With RPBE on r2SCAN geometries, we obtain for dissolved Co in TaN in P-6m2 (rich limits set by the pure elements or spontaneous vacancies, ignoring other compounds) (remark: the same calculation in r2SCAN missed its lab check) an equilibrium activation energy of diffusion by Ta vacancies, from its most stable site (Ta-rich) of 5.33 eV and an equilibrium activation energy of diffusion by Ta vacancies, from its most stable site (N-rich) of 3.44 eV.

With transition-state theory on HSE06-D3(BJ)//r2SCAN+rVV10, we obtain for the reaction GeCl4(g) → GeCl3* + Cl* (dissociative adsorption; the two halves go to facing atoms of two dimer rows) at whichever two nearby dimer atoms give the lowest path (bare Ge and bare Ge) on clean Ge(001)-2×1 (2.56 nm² cell) (remark: r2SCAN+rVV10 missed its lab check on barriers; a barrierless path may exist) a log10 of the rate of crossing the barrier in s⁻¹ (from the gas at 1 Torr, per free site, 400 °C) of 4.3, a log10 of the rate of crossing the barrier in s⁻¹ (from the gas at 1 Torr, per free site, 500 °C) of 4.0, a log10 of the rate constant of crossing the barrier in s⁻¹ (from the adsorbed state, 300 °C) of 10.5, a log10 of the rate constant of crossing the barrier in s⁻¹ (from the adsorbed state, 400 °C) of 10.7 and a log10 of the rate constant of crossing the barrier in s⁻¹ (from the adsorbed state, 500 °C) of 10.9.

Calculations on an O dopant on a N site next to an Al dopant on a Si site (O_N–Al_Si) in β-trisilicon tetranitride in P63/m, hexagonal (charge 0, on the N site with 3 Si at 1.73 Å, atom: Al with 3 N at 1.81 Å and 1 O at 1.89 Å, part of the defect) with HSE06 ΔSCF on r2SCAN geometries (remark: such values missed their lab check, which had only other elements) yield a core-level Al 2p binding-energy shift (relative to Al on Si's site at charge -1) of 1.37 eV.

With optB88-vdW//rev-vdW-DF2, we obtain for the reaction SiF3N(CH3)2* → N(CH3)2* + SiF3* on Ni-terminated δ-Ni2Si(100) (axes b < a < c) (remark: not checked against measurements) a reaction energy (each species adsorbed separately) of -0.08 eV.

With HSE06 on r2SCAN geometries, we obtain for a Zn atom (bonded to 4 O; 3.13 Å from the defect) at interstitial H (charge -1; as a hydroxyl; nearest metals Ga at 2.4 Å, In at 2.6 Å, Ga at 2.6 Å, In at 3.0 Å and Zn at 3.1 Å) in amorphous In-Ga-Zn oxide (In:Ga:Zn = 2:3:1) (remark: such values missed their lab check; a learned potential made the glass; metals trap two of the electrons, and in HSE06 such forms are almost never as stable as charge +1) a quadrupole coupling C_Q of ⁶⁷Zn of 13.1 MHz.

With LDA on r2SCAN+rVV10 geometries, we obtain for a freestanding Hf0.5Zr0.5O2 membrane with (100) faces and 6 cation layers, derived from the polar oIII polymorph (Pca2_1) (spontaneous polarization along c, Hf/Zr/Hf/Zr plane sequence, top and bottom surfaces each with 2 H2O added per 26 Å²) (remark: not checked against measurements) an energy relative to the bulk monoclinic (P21/c) phase and free H2O at 0 K of -73.3 meV per cation and an energy of the crystal that it was cut from relative to the bulk monoclinic (P21/c) phase of 43.3 meV per cation.

Calculations on vacancy-compensated Sr-doped Pca2₁ HfO2, Sr on 3.12% of cation sites and vacancies on 1.56% of O sites (film orientation (111), biaxial strain +2%, one Hf31SrO63 SQS, switching path: uniform, polar ↔ spacer layer swap) with r2SCAN+rVV10 (remark: not checked against measurements; another path to the same state is lower) yield a switching barrier of 68.6 meV per formula unit.

Calculations on the gas-phase ion-pair formation e⁻ + Pt(MeCp)Me2 → Pt(MeCp)Me⁺ + CH3⁻ + e⁻ with B2GP-PLYP-D3(BJ)//ωB97X-D3(BJ) (remark: not checked against measurements) yield a thermochemical threshold energy at 0 K of 9.37 eV.

Calculations on interstitial Mo inside the layer in free-standing monolayer 2H-MoS2 with HSE06 yield a most stable charge with Fermi level in mid gap of 0.00 e, a highest stable charge of 1 e and a lowest stable charge of 0.00 e.

Calculations on the gas-phase reaction Zr(OEt)4 → Zr(OH)(OEt)3 + C2H4 with CCSD(T)//PBE0-D3(BJ) (remark: not checked against measurements) yield a reaction enthalpy at 298 K of 60.3 kJ/mol.

With r²SCAN, we obtain for F interstitial migration in cubic boron nitride (path: the lowest for long-range travel, charge +1) (remark: depends on the cell's size; not checked against measurements) a migration barrier of 1.43 eV, a migration volume (positive if pressure raises the barrier) of 2.4 Å³, a slope of the migration barrier with tensile biaxial strain in the (001) plane (minimum over orientations) of -137 meV/%, a slope of the migration barrier with tensile biaxial strain in the (001) plane (maximum over orientations) of -3 meV/%, a slope of the migration barrier with tensile strain under uniaxial stress along [110] (minimum over orientations) of -183 meV/% and a slope of the migration barrier with tensile strain under uniaxial stress along [110] (maximum over orientations) of 180 meV/%.

With rev-vdW-DF2, we obtain for CNH on Al/Ir-terminated IrAl(110) (remark: this method missed its lab check) a formation energy (against CH4(g), NH3(g) and H2(g)) of 1.50 eV.

Calculations on I adatom layer on the (0001) face of ruthenium (1.02 nm² surface supercell) with rev-vdW-DF2 yield a mean formation energy per adsorbate (6.9 per nm², against I2(g)) of -2.20 eV, a mean formation energy per adsorbate (7.9 per nm², against I2(g)) of -1.88 eV and a mean formation energy per adsorbate (8.8 per nm², against I2(g)) of -1.64 eV.

Calculations on an O atom (bonded to 3 In at 2.07 to 2.17 Å) in In2O3 in the amorphous state (undefected host, quenched structure no. 1) with HSE06 on r2SCAN geometries (remark: such values missed their lab check; a learned potential made the glass) yield a quadrupole coupling C_Q of ¹⁷O of 6.20 MHz.

Calculations on splitting of chemisorbed CHCHC into adsorbed CHCC and a hydrogen adatom on Al-terminated Al3Ta(110) with r2SCAN+rVV10//rev-vdW-DF2 (remark: the same calculation in rev-vdW-DF2 missed its lab check) yield an activation barrier from the adsorbed reactant of 1.68 eV.

Calculations on Mo5 cluster adsorbed on clean AlN(10-10) (lowest-energy isomer identified, without surface reaction) with GGA-PBEsol (remark: the same calculation in r2SCAN+rVV10 missed its lab check; a larger cell may hold a lower, longer shape) yield a binding energy per atom against isolated adatoms (positive if bound) of 2.07 eV, an energy to detach one atom as an isolated adatom of 2.86 eV, an energy per atom relative to the bulk metal of 2.11 eV, a binding energy per atom against free atoms (positive if bound) of 5.01 eV and an energy to split into adsorbed clusters of 3 and 2 atoms of 2.37 eV.

With PBE0-D3(BJ)//ωB97X-D3(BJ), we obtain for the gas-phase dissociative ionization e⁻ + Hf(NH2)2(NMe2) → Hf(NH2)2 + NMe2⁺ + 2 e⁻ (remark: not checked against measurements; the spin-orbit correction may lower a closed shell slightly too much; a ground state's spin is unsure; the ion is taken intact, though it has a lower isomer) a thermochemical threshold energy at 0 K of 12.54 eV.

Calculations on monolayer MoS2 sandwiched between two WS2 monolayers in AbA BcB AbA registry (registry given bottom first, anions in caps, strained to a shared lattice constant a) with r2SCAN+rVV10 (remark: not checked against measurements) yield a spacing between the facing atomic planes of layers 1 and 2 (from the bottom) of 3.117 Å and a spacing between the facing atomic planes of layers 2 and 3 (from the bottom) of 3.117 Å.

Calculations on PH3 on Al/Ni-terminated NiAl(110) with rev-vdW-DF2 yield a zero-point energy change on adsorption of 0.09 eV, a net Bader charge on the adsorbate of 0.09 e, a work function change on adsorption (one adsorbate per 0.94 nm²) of -0.62 eV and a highest harmonic wavenumber of the adsorbate of 2305 cm-1.

Calculations on the Σ51 (551)[1-10] symmetric tilt grain boundary in fcc Cu with PBEsol + Landauer transport (remark: the same calculation in r2SCAN missed its lab check) yield a specific resistance of 0.122 fΩ m², a mean electron reflection probability of 12.5 % and a Landauer conductance per area of 1.022 ×10¹⁵ S/m².

With PBE0-D3(BJ), we obtain for gaseous BMe2(SiMe3) a B-C distance (centre to ligand) of 1.563 Å, a B-Si distance (centre to ligand) of 2.033 Å, an intrinsic atomic orbital charge on the central B of 0.12 e and a Bader charge on the central B of 0.78 e.

Calculations on MoF6 adsorbed at the fluorinated (10-10) face of wurtzite ZnO, 11.9 F per square nanometre (adsorbed as the whole molecule, 0.75 per square nanometre) with r2SCAN+rVV10 (remark: partly dissociated, with a bond stretched by over 18%; the surface is metastable, as it has a lower form; at best metastable, as a reacted form is lower in r2SCAN+rVV10; a bond of the surface opens) yield a deformation energy of the surface of 7.90 eV, a deformation energy of the adsorbate of 5.55 eV, an interaction energy of the deformed adsorbate and surface of -14.67 eV and a nonlocal dispersion term of the adsorption energy of -0.53 eV.

Calculations on amorphous-phase Rh80C20 (structure obtained by quenching the liquid) with GGA-PBEsol (remark: some light atoms bonded to each other; not fully relaxed; a learned potential made the glass) yield a density of 11.1 g/cm³.

Calculations on a Ga atom (bonded to 4 O at 1.83 to 1.87 Å) in amorphous phase of In-Ga-Zn-O with 2:2:1 cation stoichiometry (undefected host, quenched structure no. 6) with LAK on r2SCAN geometries (remark: such values missed their lab check; a learned potential made the glass) yield a quadrupole coupling C_Q of ⁷¹Ga of 14.7 MHz.

Calculations on Pca2₁ HfO2 with La on 12.5% and Ta on 12.5% of the cation sites (stress-free, one Hf24La4Ta4O64 SQS, homogeneous ferroelectric reversal along the tetragonal-mediated path) with LDA (remark: the same calculation in r2SCAN+rVV10 missed its lab check; the polar phase is strongly distorted; the tetragonal structure is no minimum here, so the path may pass by others; real films switch at far lower fields) yield an intrinsic coercive field from the path's steepest slope (forward) of 9.7 MV/cm and an intrinsic coercive field from the path's steepest slope (backward) of 10.7 MV/cm.

With harmonic transition-state theory on rev-vdW-DF2, we obtain for the reaction (EtCp)* → cyclo[C(CHCH3)CHCHCHCH]* + H* on Ni(111) (remark: this method missed its lab check on barriers) a log10 of the forward rate constant in s⁻¹ (200 °C) of 10.4, a log10 of the forward rate constant in s⁻¹ (300 °C) of 10.8, a log10 of the forward rate constant in s⁻¹ (400 °C) of 11.1 and a log10 of the backward rate constant in s⁻¹ (300 °C, per site at unit coverages) of 7.6.

Calculations on Bi segregated at the Σ7 (321)[-111] symmetric tilt grain boundary in fcc Au (area per solute atom of 0.95 nm²) with RPBE (remark: only its sign in r2SCAN was checked against measurements; the fracture surfaces are metastable) yield a Rice-Wang change in the work of separation per solute atom (negative if embrittling) (solute at its most stable site on either fracture surface) of -0.72 eV.

Calculations on gaseous W(CO)3(PH3)⁻ (doublet, anion of: tricarbonyl(phosphine)tungsten) with ωB97X-D3(BJ) yield a Hirshfeld charge on the W atom of -0.14 e, a least positive Hirshfeld charge on one carbonyl ligand of -0.29 e, a most positive Hirshfeld charge on one carbonyl ligand of -0.26 e, a Hirshfeld charge on the phosphine ligand of -0.01 e, a Hirshfeld spin population on the W atom of 0.64 and a lowest Hirshfeld spin population on one carbonyl ligand of -0.01.

With PBEsol ΔSCF on r2SCAN geometries, we obtain for interstitial O next to interstitial O in zinc-blende SiGe in F-43m (an ordered alloy, charge 0, atom: O with 1 Si at 1.61 Å and 1 Ge at 1.82 Å, part of the defect) (remark: such values missed their lab check; one k-point can split like atoms by about 0.3 eV) a core-level O 1s binding-energy shift (relative to interstitial O at charge 0) of 0.19 eV.

Calculations on CrB-type ScSi in Cmcm (axes c < a < b) with PBEsol + Boltzmann transport with electron-phonon scattering (remark: the same calculation in r2SCAN missed its lab check on Hall coefficients for a constant mean free path; so anisotropic that a polycrystal's value can lie far from the mean) yield an ordinary weak-field Hall coefficient at 295 K (negative if electron-like) (field along a) of 0.535 ×10⁻¹⁰ m³/C, an ordinary weak-field Hall coefficient at 295 K (negative if electron-like) (field along b) of 2.13 ×10⁻¹⁰ m³/C, an ordinary weak-field Hall coefficient at 295 K (negative if electron-like) (field along c) of 9.04 ×10⁻¹⁰ m³/C, an ordinary weak-field Hall coefficient at 295 K (negative if electron-like) (averaged over directions) of 3.90 ×10⁻¹⁰ m³/C and a phonon-limited Hall mobility at 295 K (from the means over directions) of 23 cm²/(V s).

With transition-state theory on HSE06-D3(BJ)//r2SCAN+rVV10, we obtain for the reaction Ru(tmm)(CO)3 → Ru(tmm)(CO)2* + CO (Ru(tmm)(CO)3 = tricarbonyl(trimethylenemethane)ruthenium) at a full inhibitor layer of bis(dimethylamino)dimethylsilane (bound by SiMe2(NMe2)2 + H* → SiC4H12N* + C2H7N; 1.7 per nm²) on amorphous HfO2 with 6.7×10¹⁴ OH/cm² (1.19 nm² supercell, gas pressure 10 Pa) (remark: not checked against measurements; one patch of a glass that a learned potential made; with estimated vibrations) a Arrhenius activation energy of the reaction from the adsorbed state (250 °C) of 1.97 eV, a log10 of the rate constant of the reaction from the adsorbed state in s⁻¹ (250 °C) of -5.8, a log10 of the reverse rate constant in s⁻¹ (250 °C) of 12.0 and a log10 of the reaction probability per collision (250 °C) of -18.6.

Calculations on the Zn self-interstitial (Zn_i) in monoclinic indium gallium zinc oxide (InGaZnO4) in P2/m, monoclinic (Ga and Zn ordered in rows, charge +2, on the In site with 6 O at 2.17 to 2.23 Å, atom: O with 2 Zn at 1.94 to 2.13 Å and 2 In at 2.19 Å, 1.9 Å from the defect) with HSE06 ΔSCF on r2SCAN geometries (remark: such values missed their lab check; metastable, as the same atoms form a lower defect) yield a core-level O 1s binding-energy shift (relative to the same site in the perfect crystal) of 0.89 eV and a core-level O 1s binding-energy shift (relative to the mean over O's sites in the perfect crystal) of 0.66 eV.